We ran r²SCAN, on the structure from r²SCANh, of the electrons alone, at long wavelengths on rock-salt CaO in Fm3̄m and found that its refractive index in r2SCAN is 1.877 and its birefringence in r2SCAN is 0.000. In experiments on it, the refractive index is 1.83 (cubic, at 589 nm, light microscopy).
We ran r2SCAN on LiTi3O6 in C2/c (remark: the magnetic order is undecided) and found that its magnetic moment is 0.09 μB per atom.